DFT results

ZrTiCo2Ni2Zn2 [#115] was studied in GGA-PBEsol (remark: doubtful: the cell and its end members may not have kept one structure), where its mixing energy relative to TiCoNiZn and ZrCoNiZn in the I-4m2 structure equals 5.844 meV/atom.